Within HSE06+D3(BJ), C10H4Br2N4S4 (space group P21/c, #14) is found to have an average electron effective mass of 1.54 m_0.